- PdRhMg$_{4}$ [I422], spin-orbit: if heavy: phonons alone in r2SCAN, at 300 K resistivity due to phonon scattering at 300 K, calculated with the r2SCAN functional and any correction for spin-orbit interaction 5.54 uOhm cm, electron mean free path λ at 300 K (r2SCAN, with any SOC correction) 23.6 nm
- Au$_{2}$AgPd$_{2}$ [Cmmm], spin-orbit: if heavy: the Boltzmann equation for a metal (on r2SCAN's electron-phonon coupling, with PBEsol's spin-orbit correction) resistivity due to phonon scattering at 300 K, calculated with the r2SCAN functional and any correction for spin-orbit interaction 4.30 uOhm cm, ρ$_{ph}$(300 K) along the best-conducting direction (r2SCAN, SOC-corrected where applicable) 4.05 uOhm cm, r2SCAN electrical resistivity anisotropy ratio (max/min, including any SOC correction) 1.21, electron mean free path λ at 300 K (r2SCAN, with any SOC correction) 38.7 nm, Drude scattering time τ at 300 K 47.0 fs, r2SCAN square-wire resistivity ρ (w = 8 nm, T = 300 K, any SOC correction included) 24.4 uOhm cm
- Sc2B2Se [P-6m2], spin-orbit: if heavy: phonons alone in r2SCAN, at 300 K resistivity due to phonon scattering at 300 K, calculated with the r2SCAN functional and any correction for spin-orbit interaction 19.34 uOhm cm, electron mean free path λ at 300 K (r2SCAN, with any SOC correction) 8.0 nm
- Sc4GaGe3O4 [P-4m2], spin-orbit: if heavy: phonons alone in r2SCAN, at 300 K resistivity due to phonon scattering at 300 K, calculated with the r2SCAN functional and any correction for spin-orbit interaction 17.63 uOhm cm, electron mean free path λ at 300 K (r2SCAN, with any SOC correction) 8.6 nm
- Mg$_{10}$Sc$_{3}$N$_{2}$ [R$\bar{3}$m], spin-orbit: if heavy: phonons alone in r2SCAN, at 300 K resistivity due to phonon scattering at 300 K, calculated with the r2SCAN functional and any correction for spin-orbit interaction 14.64 uOhm cm, electron mean free path λ at 300 K (r2SCAN, with any SOC correction) 13.9 nm
- AlCr$_{4}$B$_{4}$ [Immm], spin-orbit: if heavy: phonons alone in r2SCAN, at 300 K resistivity due to phonon scattering at 300 K, calculated with the r2SCAN functional and any correction for spin-orbit interaction 26.75 uOhm cm, electron mean free path λ at 300 K (r2SCAN, with any SOC correction) 9.8 nm
- LiMgTi2TaC2O3 [R3m], spin-orbit: if heavy: the Boltzmann equation for a metal (on r2SCAN's electron-phonon coupling, with PBEsol's spin-orbit correction) resistivity due to phonon scattering at 300 K, calculated with the r2SCAN functional and any correction for spin-orbit interaction 37.76 uOhm cm, minimum eigenvalue of the electron-phonon resistivity tensor ρ$_{e}$-ph at 300 K 25.19 uOhm cm, ratio of the resistivity along the least conductive direction to that along the most conductive 689.32, electron mean free path λ at 300 K (r2SCAN, with any SOC correction) 5.8 nm, Drude momentum relaxation time of electrons at 300 K in r2SCAN, with any spin-orbit coupling correction included 9.3 fs, r2SCAN square-wire resistivity ρ (w = 8 nm, T = 300 K, any SOC correction included) 35.5 uOhm cm
- TaMoB2 [Amm2], spin-orbit: if heavy: the Boltzmann equation for a metal (on r2SCAN's electron-phonon coupling, with PBEsol's spin-orbit correction) resistivity due to phonon scattering at 300 K, calculated with the r2SCAN functional and any correction for spin-orbit interaction 15.64 uOhm cm, ρ$_{ph}$(300 K) along the best-conducting direction (r2SCAN, SOC-corrected where applicable) 13.22 uOhm cm, r2SCAN electrical resistivity anisotropy ratio (max/min, including any SOC correction) 1.63, electron mean free path λ at 300 K (r2SCAN, with any SOC correction) 6.8 nm, Drude momentum relaxation time of electrons at 300 K in r2SCAN, with any spin-orbit coupling correction included 9.0 fs, r2SCAN square-wire resistivity ρ (w = 8 nm, T = 300 K, any SOC correction included) 22.9 uOhm cm
- Pt$_{5}$Te$_{6}$ [R$\bar{3}$m], spin-orbit: if heavy: the Boltzmann equation for a metal (on r2SCAN's electron-phonon coupling, with PBEsol's spin-orbit correction) resistivity due to phonon scattering at 300 K, calculated with the r2SCAN functional and any correction for spin-orbit interaction 26.46 uOhm cm, ρ$_{ph}$(300 K) along the best-conducting direction (r2SCAN, SOC-corrected where applicable) 19.35 uOhm cm, r2SCAN electrical resistivity anisotropy ratio (max/min, including any SOC correction) 5.16, electron mean free path λ at 300 K (r2SCAN, with any SOC correction) 8.1 nm, Drude momentum relaxation time of electrons at 300 K in r2SCAN, with any spin-orbit coupling correction included 12.7 fs, r2SCAN square-wire resistivity ρ (w = 8 nm, T = 300 K, any SOC correction included) 34.1 uOhm cm
- rutile-type OsO$_{2}$, spin-orbit: if heavy: the Boltzmann equation for a metal (on r2SCAN's electron-phonon coupling, with PBEsol's spin-orbit correction) resistivity due to phonon scattering at 300 K, calculated with the r2SCAN functional and any correction for spin-orbit interaction 26.76 uOhm cm, ρ$_{ph}$(300 K) along the best-conducting direction (r2SCAN, SOC-corrected where applicable) 26.72 uOhm cm, r2SCAN electrical resistivity anisotropy ratio (max/min, including any SOC correction) 1.00, electron mean free path λ at 300 K (r2SCAN, with any SOC correction) 10.0 nm, Drude scattering time τ at 300 K 24.5 fs, r2SCAN square-wire resistivity ρ (w = 8 nm, T = 300 K, any SOC correction included) 48.5 uOhm cm
- Sc2SiSe [Cmcm], spin-orbit: if heavy: phonons alone in r2SCAN, at 300 K resistivity due to phonon scattering at 300 K, calculated with the r2SCAN functional and any correction for spin-orbit interaction 33.34 uOhm cm, electron mean free path λ at 300 K (r2SCAN, with any SOC correction) 6.9 nm
- Ti3Zn4Al5 [Pmmm], spin-orbit: if heavy: phonons alone in r2SCAN, at 300 K resistivity due to phonon scattering at 300 K, calculated with the r2SCAN functional and any correction for spin-orbit interaction 9.01 uOhm cm, electron mean free path λ at 300 K (r2SCAN, with any SOC correction) 17.3 nm
- AlGaY [P$\bar{6}$m2], spin-orbit: if heavy: phonons alone in r2SCAN, at 300 K resistivity due to phonon scattering at 300 K, calculated with the r2SCAN functional and any correction for spin-orbit interaction 21.49 uOhm cm, electron mean free path λ at 300 K (r2SCAN, with any SOC correction) 7.5 nm
- HfTiAlN [P63mc], spin-orbit: if heavy: the Boltzmann equation for a metal (on r2SCAN's electron-phonon coupling, with PBEsol's spin-orbit correction) resistivity due to phonon scattering at 300 K, calculated with the r2SCAN functional and any correction for spin-orbit interaction 20.99 uOhm cm, ρ$_{ph}$(300 K) along the best-conducting direction (r2SCAN, SOC-corrected where applicable) 18.49 uOhm cm, r2SCAN electrical resistivity anisotropy ratio (max/min, including any SOC correction) 1.56, electron mean free path λ at 300 K (r2SCAN, with any SOC correction) 7.7 nm, Drude momentum relaxation time of electrons at 300 K in r2SCAN, with any spin-orbit coupling correction included 15.2 fs, r2SCAN square-wire resistivity ρ (w = 8 nm, T = 300 K, any SOC correction included) 32.2 uOhm cm
- PdAgAu [I41/amd], spin-orbit: if heavy: the Boltzmann equation for a metal (on r2SCAN's electron-phonon coupling, with PBEsol's spin-orbit correction) resistivity due to phonon scattering at 300 K, calculated with the r2SCAN functional and any correction for spin-orbit interaction 3.71 uOhm cm, ρ$_{ph}$(300 K) along the best-conducting direction (r2SCAN, SOC-corrected where applicable) 3.36 uOhm cm, r2SCAN electrical resistivity anisotropy ratio (max/min, including any SOC correction) 1.39, electron mean free path λ at 300 K (r2SCAN, with any SOC correction) 43.8 nm, Drude scattering time τ at 300 K 47.9 fs, r2SCAN square-wire resistivity ρ (w = 8 nm, T = 300 K, any SOC correction included) 23.2 uOhm cm
- Sc$_{2}$SbTe [Pmma], spin-orbit: if heavy: the Boltzmann equation for a metal (on r2SCAN's electron-phonon coupling, with PBEsol's spin-orbit correction) resistivity due to phonon scattering at 300 K, calculated with the r2SCAN functional and any correction for spin-orbit interaction 24.58 uOhm cm, minimum eigenvalue of the electron-phonon resistivity tensor ρ$_{e}$-ph at 300 K 17.26 uOhm cm, ratio of the resistivity along the least conductive direction to that along the most conductive 1.91, electron mean free path λ at 300 K (r2SCAN, with any SOC correction) 9.8 nm, Drude momentum relaxation time of electrons at 300 K in r2SCAN, with any spin-orbit coupling correction included 20.7 fs, r2SCAN square-wire resistivity ρ (w = 8 nm, T = 300 K, any SOC correction included) 31.9 uOhm cm
- YCa$_{2}$N$_{2}$ [P$\bar{3}$m1], spin-orbit: if heavy: phonons alone in r2SCAN, at 300 K resistivity due to phonon scattering at 300 K, calculated with the r2SCAN functional and any correction for spin-orbit interaction 8.94 uOhm cm, electron mean free path λ at 300 K (r2SCAN, with any SOC correction) 52.7 nm
- Zr$_{2}$HfB$_{6}$ [R$\bar{3}$m], spin-orbit: if heavy: the Boltzmann equation for a metal (on r2SCAN's electron-phonon coupling, with PBEsol's spin-orbit correction) resistivity due to phonon scattering at 300 K, calculated with the r2SCAN functional and any correction for spin-orbit interaction 5.43 uOhm cm, ρ$_{ph}$(300 K) along the best-conducting direction (r2SCAN, SOC-corrected where applicable) 5.09 uOhm cm, r2SCAN electrical resistivity anisotropy ratio (max/min, including any SOC correction) 1.23, electron mean free path λ at 300 K (r2SCAN, with any SOC correction) 44.8 nm, Drude momentum relaxation time of electrons at 300 K in r2SCAN, with any spin-orbit coupling correction included 44.2 fs, r2SCAN square-wire resistivity ρ (w = 8 nm, T = 300 K, any SOC correction included) 28.4 uOhm cm
- Al$_{3}$CuSe [P$\bar{3}$m1], spin-orbit: if heavy: phonons alone in r2SCAN, at 300 K resistivity due to phonon scattering at 300 K, calculated with the r2SCAN functional and any correction for spin-orbit interaction 28.00 uOhm cm, electron mean free path λ at 300 K (r2SCAN, with any SOC correction) 8.9 nm
- TiTaTc2 [Fm-3m], spin-orbit: if heavy: the Boltzmann equation for a metal (on r2SCAN's electron-phonon coupling, with PBEsol's spin-orbit correction) resistivity due to phonon scattering at 300 K, calculated with the r2SCAN functional and any correction for spin-orbit interaction 9.98 uOhm cm, ρ$_{ph}$(300 K) along the best-conducting direction (r2SCAN, SOC-corrected where applicable) 9.98 uOhm cm, r2SCAN electrical resistivity anisotropy ratio (max/min, including any SOC correction) 1.00, electron mean free path λ at 300 K (r2SCAN, with any SOC correction) 9.8 nm, Drude momentum relaxation time of electrons at 300 K in r2SCAN, with any spin-orbit coupling correction included 12.6 fs, r2SCAN square-wire resistivity ρ (w = 8 nm, T = 300 K, any SOC correction included) 20.8 uOhm cm
- Mo$_{2}$Ta [P$\bar{3}$m1], spin-orbit: if heavy: the Boltzmann equation for a metal (on r2SCAN's electron-phonon coupling, with PBEsol's spin-orbit correction) resistivity due to phonon scattering at 300 K, calculated with the r2SCAN functional and any correction for spin-orbit interaction 5.16 uOhm cm, ρ$_{ph}$(300 K) along the best-conducting direction (r2SCAN, SOC-corrected where applicable) 4.70 uOhm cm, r2SCAN electrical resistivity anisotropy ratio (max/min, including any SOC correction) 1.15, electron mean free path λ at 300 K (r2SCAN, with any SOC correction) 17.3 nm, Drude momentum relaxation time of electrons at 300 K in r2SCAN, with any spin-orbit coupling correction included 18.4 fs, 300 K nanowire resistivity for a square cross section 8 nm on a side 11.7 uOhm cm
- Zr$_{2}$CS MAX phase, spin-orbit: if heavy: phonons alone in r2SCAN, at 300 K resistivity due to phonon scattering at 300 K, calculated with the r2SCAN functional and any correction for spin-orbit interaction 16.06 uOhm cm, electron mean free path λ at 300 K (r2SCAN, with any SOC correction) 19.7 nm
- CuLa$_{2}$SiSe [P6$_{3}$/mmc], spin-orbit: if heavy: phonons alone in r2SCAN, at 300 K resistivity due to phonon scattering at 300 K, calculated with the r2SCAN functional and any correction for spin-orbit interaction 55.04 uOhm cm, electron mean free path λ at 300 K (r2SCAN, with any SOC correction) 5.1 nm
- Ni3ZnAl2 [P4/mmm], spin-orbit: if heavy: phonons alone in r2SCAN, at 300 K resistivity due to phonon scattering at 300 K, calculated with the r2SCAN functional and any correction for spin-orbit interaction 7.10 uOhm cm, electron mean free path λ at 300 K (r2SCAN, with any SOC correction) 14.3 nm
- CaLi$_{2}$N [P3m1], spin-orbit: if heavy: phonons alone in r2SCAN, at 300 K resistivity due to phonon scattering at 300 K, calculated with the r2SCAN functional and any correction for spin-orbit interaction 28.25 uOhm cm, electron mean free path λ at 300 K (r2SCAN, with any SOC correction) 12.4 nm
- YGaH [Cmcm], spin-orbit: if heavy: phonons alone in r2SCAN, at 300 K resistivity due to phonon scattering at 300 K, calculated with the r2SCAN functional and any correction for spin-orbit interaction 28.92 uOhm cm, electron mean free path λ at 300 K (r2SCAN, with any SOC correction) 6.1 nm
- Ga$_{2}$ZnNi$_{3}$ [P6/mmm], spin-orbit: if heavy: phonons alone in r2SCAN, at 300 K resistivity due to phonon scattering at 300 K, calculated with the r2SCAN functional and any correction for spin-orbit interaction 9.29 uOhm cm, electron mean free path λ at 300 K (r2SCAN, with any SOC correction) 13.6 nm
- Hf$_{2}$LuB$_{2}$N$_{2}$ [R$\bar{3}$m], spin-orbit: if heavy: the Boltzmann equation for a metal (on r2SCAN's electron-phonon coupling, with PBEsol's spin-orbit correction) resistivity due to phonon scattering at 300 K, calculated with the r2SCAN functional and any correction for spin-orbit interaction 11.42 uOhm cm, minimum eigenvalue of the electron-phonon resistivity tensor ρ$_{e}$-ph at 300 K 9.24 uOhm cm, ratio of the resistivity along the least conductive direction to that along the most conductive 2.33, electron mean free path λ at 300 K (r2SCAN, with any SOC correction) 16.7 nm, Drude momentum relaxation time of electrons at 300 K in r2SCAN, with any spin-orbit coupling correction included 17.3 fs, r2SCAN square-wire resistivity ρ (w = 8 nm, T = 300 K, any SOC correction included) 26.4 uOhm cm
- Sn$_{2}$InPtIr$_{2}$ [Amm2], spin-orbit: if heavy: the Boltzmann equation for a metal (on r2SCAN's electron-phonon coupling, with PBEsol's spin-orbit correction) resistivity due to phonon scattering at 300 K, calculated with the r2SCAN functional and any correction for spin-orbit interaction 11.48 uOhm cm, minimum eigenvalue of the electron-phonon resistivity tensor ρ$_{e}$-ph at 300 K 4.37 uOhm cm, ratio of the resistivity along the least conductive direction to that along the most conductive 15.54, electron mean free path λ at 300 K (r2SCAN, with any SOC correction) 13.5 nm, Drude momentum relaxation time of electrons at 300 K in r2SCAN, with any spin-orbit coupling correction included 14.9 fs, r2SCAN square-wire resistivity ρ (w = 8 nm, T = 300 K, any SOC correction included) 6.8 uOhm cm
- ScCoGa2Al11 [P4mm], spin-orbit: if heavy: phonons alone in r2SCAN, at 300 K resistivity due to phonon scattering at 300 K, calculated with the r2SCAN functional and any correction for spin-orbit interaction 8.77 uOhm cm, electron mean free path λ at 300 K (r2SCAN, with any SOC correction) 15.5 nm
- W$_{3}$TaN [P4/nmm], spin-orbit: if heavy: the Boltzmann equation for a metal (on r2SCAN's electron-phonon coupling, with PBEsol's spin-orbit correction) resistivity due to phonon scattering at 300 K, calculated with the r2SCAN functional and any correction for spin-orbit interaction 15.58 uOhm cm, ρ$_{ph}$(300 K) along the best-conducting direction (r2SCAN, SOC-corrected where applicable) 10.88 uOhm cm, r2SCAN electrical resistivity anisotropy ratio (max/min, including any SOC correction) 10.54, electron mean free path λ at 300 K (r2SCAN, with any SOC correction) 26.2 nm, Drude momentum relaxation time of electrons at 300 K in r2SCAN, with any spin-orbit coupling correction included 20.1 fs, r2SCAN square-wire resistivity ρ (w = 8 nm, T = 300 K, any SOC correction included) 38.4 uOhm cm
- Hf$_{4}$C$_{3}$ [C2/m], spin-orbit: if heavy: the Boltzmann equation for a metal (on r2SCAN's electron-phonon coupling, with PBEsol's spin-orbit correction) resistivity due to phonon scattering at 300 K, calculated with the r2SCAN functional and any correction for spin-orbit interaction 21.12 uOhm cm, ρ$_{ph}$(300 K) along the best-conducting direction (r2SCAN, SOC-corrected where applicable) 14.33 uOhm cm, r2SCAN electrical resistivity anisotropy ratio (max/min, including any SOC correction) 2.90, electron mean free path λ at 300 K (r2SCAN, with any SOC correction) 8.9 nm, Drude scattering time τ at 300 K 15.5 fs, r2SCAN square-wire resistivity ρ (w = 8 nm, T = 300 K, any SOC correction included) 25.5 uOhm cm